a-Hf₂Si₂O₅N₂, one N2 molecule, site of lowest insertion energy in one supercell, nearest atom of the unperturbed glass 3.06 Å from its center, tightest contact N–Hf 2.63 Å, thermal motion neglected / r²SCAN+rVV10 (remark: a learned potential made the glass) / Bader charge of the molecule: -0.03 e / bond length in the molecule: 1.112 Å / largest displacement of an atom of the glass: 0.06 Å / strain energy of the glass: 0.02 eV
a-Sc₂O₃, one N2 molecule, at one cell's bottleneck, in a ring of 5 Sc and 5 O atoms, centred 1.63 Å from the nearest atom of the undisturbed glass, closest contact N to O 2.22 Å, at the transition state / r²SCAN+rVV10 (remark: a learned potential made the glass; bonds of the glass change; for the intact gas, which may also react with the glass; a lower path may be missing) / Bader charge of the molecule: -0.28 e / bond length in the molecule: 1.133 Å / largest displacement of an atom of the glass: 0.97 Å / strain energy of the glass: 2.76 eV / strain energy that stays once the gas is removed: 0.37 eV
silicon-rich amorphous SiN:H containing 13 at.% hydrogen (modeled as Si₅₂N₅₆H₁₆), one NH3 molecule, single-cell bottleneck, center-to-nearest-atom distance 1.72 Å in the pristine glass, closest approach 1.77 Å between N and Si, evaluated at the transition state / r²SCAN+rVV10 (remark: the glass is a bond-switching model; bonds of the glass change; for the intact gas, which may also react with the glass; the gas reacts beyond the saddle; a lower path may be missing) / Bader charge of the molecule: -0.12 e / longest bond length in the molecule: 1.024 Å / largest displacement of an atom of the glass: 0.40 Å / strain energy of the glass: 2.25 eV
a-GeO₂, one HF molecule, single-cell bottleneck, center-to-nearest-atom distance 1.33 Å in the pristine glass, closest approach 1.31 Å between H and O, evaluated at the transition state / r²SCAN+rVV10 (remark: a learned potential made the glass; the gas reacts beyond the saddle; one of the path's saddles is unconfirmed, so the barrier may be too low) / Bader charge of the molecule: -0.04 e / bond length in the molecule: 1.041 Å / largest displacement of an atom of the glass: 1.20 Å / strain energy of the glass: 1.10 eV
a-SiO₂ after densification, one HF molecule, at one cell's bottleneck, in a ring of 9 Si and 9 O atoms, centred 1.9 Å from the nearest atom of the undisturbed glass, closest contact H to O 1.55 Å, at the transition state / r²SCAN+rVV10 (remark: the glass is a bond-switching model; a lower path may be missing) / Bader charge of the molecule: -0.05 e / bond length in the molecule: 0.963 Å / largest displacement of an atom of the glass: 0.52 Å / strain energy of the glass: 0.56 eV